crystalline InGaZnO<sub>4</sub> (R3m) containing 7.7×10²⁰ cm⁻³ of substitutional B on 6.25% of the Zn positions (host crystal with unmixed Ga and Zn layers at its undoped r2SCAN lattice constants, regularly spaced neutral dopants on sites with mirror symmetry only, without spin-orbit effects) was studied in LAK on r²SCAN geometries (remark: the same calculation in HSE06 missed its lab check; another form is close in energy, and other methods may prefer it), where its Fermi level above the valence band edge equals 2.929 eV, its rise of the absorption edge equals 0.959 eV, its optical effective mass of the electrons equals 0.398 m_e and its unscreened plasma energy equals 1.63 eV. Within LAK on r²SCAN geometries, α-phase Ga<sub>2</sub>O<sub>3</sub> (space group R-3c) with 3.12% of the Ga atoms replaced by Sn (1.3×10²¹ cm⁻³) (periodic charge-neutral doping, pristine r2SCAN lattice constants, SOC not included) (remark: the same calculation in HSE06 missed its lab check) is found to have a Fermi level above the valence band edge of 5.005 eV, an optical effective mass of the electrons of 0.444 m_e and a unscreened plasma energy of 2.01 eV. H_O-doped cubic SrTiO<sub>3</sub> (Pm-3m) at 2.08% O-site occupancy (1.0×10^21 cm^-3) (periodic charge-neutral doping, pristine r2SCAN lattice constants, SOC not included) was studied in HSE06 on r²SCAN geometries (remark: this method missed its lab check), where its Fermi level above the valence band edge equals 3.601 eV, its optical effective mass of the electrons equals 0.712 m_e and its unscreened plasma energy equals 1.42 eV. Al-doped wurtzite CdS (P6₃mc) with 6.25% of the Cd sites replaced by Al (1.2×10²¹ cm⁻³) (neutral dopants in a periodic supercell, lattice constants fixed at the undoped r2SCAN+rVV10 values, without SOC) was studied in LAK on r²SCAN geometries (remark: the same calculation in HSE06 missed its lab check; the Fermi level is uncertain), where its Fermi level above the valence band edge equals 3.172 eV and its rise of the absorption edge equals 1.406 eV. Sb-doped diamond (Fd-3m) with [Sb] = 1.4×10²¹ cm⁻³ (0.781 at.% on C sites) (periodic charge-neutral doping, pristine r2SCAN lattice constants, SOC not included) was studied in HSE06 on r²SCAN geometries (remark: this method missed its lab check), where its Fermi level above the valence band edge equals 5.321 eV. GaAlAs2 (P-4m2) with Te on 3.12% of the As sites (6.8×10²⁰ cm⁻³) (ordered alloy, periodic array of neutral dopants, at the undoped r2SCAN lattice, no spin-orbit coupling) was studied in TASK on r²SCAN geometries (remark: the same calculation in HSE06 missed its lab check; the sampled k-points may miss some valleys), where its Fermi level above the valence band edge equals 2.433 eV, its optical effective mass of the electrons equals 0.337 m_e and its unscreened plasma energy equals 1.67 eV. Within LAK on r²SCAN geometries, InAlP2 (P-4m2) with Te on 1.56% of the P sites (3.4×10²⁰ cm⁻³) (ordered alloy, periodic array of neutral dopants, at the undoped r2SCAN lattice, no spin-orbit coupling) (remark: the same calculation in HSE06 missed its lab check; the sampled k-points may miss some valleys) is found to have a Fermi level above the valence band edge of 2.466 eV, an optical effective mass of the electrons of 0.458 m_e and a unscreened plasma energy of 1.01 eV. Within TASK on r²SCAN geometries, R3m-phase InGaZnO<sub>4</sub> doped on the O site at Br/(Br + O) = 2.78 at.% (1.4×10²¹ Br atoms/cm³) (Ga/Zn layer-ordered crystal, charge-neutral dopants repeated periodically, Ga_1Zn_3-coordinated Cs site, cell at the pristine-host r2SCAN lattice, spin-orbit omitted) (remark: the same calculation in HSE06 missed its lab check) is found to have a Fermi level above the valence band edge of 4.035 eV, a rise of the absorption edge of 1.379 eV, an optical effective mass of the electrons of 0.471 m_e and a unscreened plasma energy of 2.00 eV. Within TASK on r²SCAN geometries, InGaZnO4 (R3m) with Ce on 11.1% of the In sites (1.4×10²¹ cm⁻³) (crystal with Ga and Zn in separate layers, periodic array of neutral dopants, at the undoped r2SCAN lattice, no spin-orbit coupling) (remark: the same calculation in HSE06 missed its lab check; dopant states pin the Fermi level, so the carrier count is an estimate) is found to have a Fermi level above the valence band edge of 3.442 eV, a rise of the absorption edge of 0.776 eV, an optical effective mass of the electrons of 0.367 m_e and a unscreened plasma energy of 1.26 eV. Sb_Ti-doped cubic SrTiO<sub>3</sub> (Pm-3m) at 6.25% Ti-site occupancy (1.0×10^21 cm^-3) (periodic charge-neutral doping, pristine r2SCAN lattice constants, SOC not included) was studied in LAK on r²SCAN geometries (remark: the same calculation in HSE06 missed its lab check; forms that distort the whole host were lower), where its Fermi level above the valence band edge equals 2.829 eV, its optical effective mass of the electrons equals 0.807 m_e and its unscreened plasma energy equals 1.34 eV. Within DFT-r2SCAN, GaAlAs<sub>2</sub>:Si (P-4m2, 12.5% of Al sites, [Si] = 1.4×10²¹ cm⁻³) (ordered alloy supercell, periodic charge-neutral doping, pristine r2SCAN lattice constants, SOC not included) (remark: the same calculation in HSE06 missed its lab check; the sampled k-points may miss some valleys) is found to have a Fermi level above the valence band edge of 1.933 eV, a rise of the absorption edge of 0.437 eV, an optical effective mass of the electrons of 0.374 m_e and a unscreened plasma energy of 2.25 eV. Zn<sub>2</sub>SnO<sub>4</sub> (P<sub>4122</sub>) doped to 1.5×10²¹ cm⁻³ with Ga on the Zn sublattice (6.25% of sites) (neutral impurity under periodic boundary conditions, site surrounded by 6 O, site-symmetry group 2, cell held at the undoped r2SCAN lattice, without spin-orbit coupling) was studied in DFT-r2SCAN (remark: the same calculation in HSE06 missed its lab check; another form is close in energy, and other methods may prefer it), where its Fermi level above the valence band edge equals 3.350 eV, its rise of the absorption edge equals 1.338 eV, its optical effective mass of the electrons equals 0.471 m_e and its unscreened plasma energy equals 2.12 eV. tin-doped InSb (F-43m) with a dopant concentration of 4.5×10²⁰ atoms/cm³ (3.12% of the indium replaced) (neutral dopants in a periodic supercell, lattice constants fixed at the undoped r2SCAN+rVV10 values, without SOC) was studied in DFT-r2SCAN (remark: the same calculation in HSE06 missed its lab check; the Fermi level is uncertain; the sampled k-points may miss some valleys), where its Fermi level above the valence band edge equals 1.006 eV and its rise of the absorption edge equals 0.974 eV. Within HSE06 on r²SCAN geometries, chlorine-doped CdTe (F-43m) with a dopant concentration of 4.5×10²⁰ atoms/cm³ (3.12% of the tellurium replaced) (neutral dopants in a periodic supercell, lattice constants fixed at the undoped r2SCAN+rVV10 values, without SOC) (remark: this method missed its lab check; the Fermi level is uncertain; the sampled k-points may miss some valleys) is found to have a Fermi level above the valence band edge of 2.421 eV and a rise of the absorption edge of 0.985 eV. Within DFT-r2SCAN, R3m-phase InGaZnO<sub>4</sub> doped on the Zn site at Ta/(Ta + Zn) = 11.1 at.% (1.4×10²¹ Ta atoms/cm³) (host crystal with unmixed Ga and Zn layers at its undoped r2SCAN lattice constants, regularly spaced neutral dopants on sites with mirror symmetry only, without spin-orbit effects) (remark: the same calculation in HSE06 missed its lab check; another form is close in energy, and other methods may prefer it) is found to have a Fermi level above the valence band edge of 3.695 eV, a rise of the absorption edge of 1.951 eV, an optical effective mass of the electrons of 0.636 m_e and a unscreened plasma energy of 2.43 eV. BP (F-43m) with S on 1.56% of the P sites (6.7×10²⁰ cm⁻³) (periodic array of neutral dopants, at the undoped r2SCAN lattice, no spin-orbit coupling) was studied in HSE06 on r²SCAN geometries (remark: this method missed its lab check), where its Fermi level above the valence band edge equals 2.123 eV, its optical effective mass of the electrons equals 0.378 m_e and its unscreened plasma energy equals 1.56 eV. chlorine-doped CdTe (F-43m) with a dopant concentration of 9.0×10²⁰ atoms/cm³ (6.25% of the tellurium replaced) (neutral dopants in a periodic supercell, lattice constants fixed at the undoped r2SCAN+rVV10 values, without SOC) was studied in TASK on r²SCAN geometries (remark: the same calculation in HSE06 missed its lab check; the Fermi level is uncertain; the sampled k-points may miss some valleys), where its Fermi level above the valence band edge equals 2.837 eV and its rise of the absorption edge equals 0.977 eV.